Calculated properties

compound & system & functional & remark & log10 of the reactive sticking coefficient at 300 °C, neglecting site blocking by the layer \\
\hline
surface reaction CH$_3$CH$_2$OH(ads) → CH$_3$CH$_2$O(ads) + H(ads) on Ir(111) precovered with 1.9 ethylcyclopentadienyl groups per nm² & supercell area of 1.61 nm² & harmonic transition-state theory on optB88-vdW//rev-vdW-DF2 & the same calculation in rev-vdW-DF2 missed its lab check on clean surfaces' barriers; any barrier to entering the layer is left out & -2.7 \\